| Formula | Space group | Case | Theory | Remark | Solution energy (against bulk Ru and bulk Ti) [eV] |
|---|---|---|---|---|---|
| tetragonal TiAl3 | I4/mmm, #139 | Ru incorporated on the Ti sublattice | optB86b-vdW on r2SCAN geometries | not checked against measurements | 0.14 |